{"compound": "amorphous-phase Si4O5N2", "system": "reaction Si-O + H2O → Si-OH + H-O of one molecule with one Si-O bond, mean over 3 typical bonds", "method": "r2SCAN on r2SCAN+rVV10 geometries", "remark": "barely checked against measurements; a learned potential made the glass; probably about 0.2 eV too low, to judge by coupled cluster on molecules; at some sites the attacked bond doesn't fully break; at some sites a higher saddle may lie on the way", "transition-state energy (relative to the free gas and the empty glass) [eV]": 1.81, "activation barrier (from the molecule's lowest state beside the bond) [eV]": 1.99}
{"compound": "a-InGaZnO4 (cooling rate 270 K/ps)", "system": "Zn atom (bonded to 5 O; 3.30 Å from the defect) at an O vacancy holding one H (charge -1; as H on metal; the missing O was bonded to 1 In, 1 Ga and 2 Zn; nearest metals Ga at 1.9 Å, Zn at 2.1 Å, In at 2.3 Å, Ga at 2.4 Å and Zn at 2.5 Å)", "method": "LAK on r2SCAN geometries", "remark": "such values missed their lab check; a learned potential made the glass; metals trap two of the electrons, and in HSE06 such forms are almost never as stable as charge +1", "quadrupole coupling C_Q of ⁶⁷Zn [MHz]": 25.6}
{"compound": "SrTiO3 (perovskite, 8 f.u.) with Gd-for-Sr substitution (×2) and Sr vacancy (×1)", "system": "lowest arrangement found, stress-free, space group Pmm2, pseudocubic axes a ≤ b ≤ c", "method": "PBEsol on r2SCAN+rVV10 geometries", "remark": "not checked against measurements", "mean Born effective charge of Ti along a [e]": 6.85, "mean Born effective charge of Ti along b [e]": 6.86, "mean Born effective charge of Ti along c [e]": 5.33, "mean Born effective charge of O along a [e]": -3.15, "mean Born effective charge of O along b [e]": -3.15, "mean Born effective charge of O along c [e]": -2.63}
{"compound": "the gas-phase dissociative ionization e⁻ + WI3 → WI2⁺ + I + 2 e⁻", "method": "CCSD(T)//ωB97X-D3(BJ)", "remark": "not checked against measurements", "thermochemical threshold energy at 0 K [eV]": 10.62}
{"compound": "gaseous IrCl(PF3)", "system": "name: chloro(trifluorophosphine)iridium", "method": "ωB97M-V//ωB97X-D3(BJ)", "remark": "not a one-electron transition, so may not be a spectrum's first strong band", "change in the cation's energy on relaxing from the neutral's geometry [eV]": -1.20}
{"compound": "amorphous Al2O3 with 7.2 OH per nm²", "system": "reaction O-H* + MoO2Cl2 → O-MoO2Cl* + HCl at a full inhibitor layer of butanoic acid (bound by nPrCOOH + OH* → C4H7O2* + H2O; 4.5 per nm²), 1.11 nm² cell", "method": "rev-vdW-DF2//r2SCAN+rVV10", "remark": "not checked against measurements; from a constrained structure, not a true saddle; one patch of a glass that a learned potential made; the constraint may raise the top; the slab has a lower form; the true top may be higher", "transition-state energy (relative to the separated reactants) [eV]": 2.12, "activation barrier (from the adsorbed state) [eV]": 2.53}
{"compound": "Ru(10-10) (clean surface)", "system": "surface Ru atom (bonded to 12 Ru; 3.0 Å below the surface's top heavy atom; one of 8 alike)", "method": "r2SCAN+rVV10", "shortest bond length Ru-Ru [Å]": 2.63, "longest bond length Ru-Ru [Å]": 2.72}
{"compound": "In2O3 with an amorphous structure", "system": "O atom (neighbours In at 2.10 Å (which has 5 O), In at 2.11 Å (6 O), In at 2.13 Å (5 O); 2.68 Å from the defect) at interstitial H (charge -1; as H on metal; nearest metals In at 1.8 Å, In at 2.0 Å, In at 2.5 Å, In at 3.3 Å and In at 3.7 Å)", "method": "r2SCAN ΔSCF", "remark": "not checked against measurements; a learned potential made the glass; usually not the lowest form at this charge; without the cell's charged background, about 0.2 eV higher per unit of positive charge", "core-level O 1s binding-energy shift (relative to its element's mean in the defect-free film) [eV]": -0.51}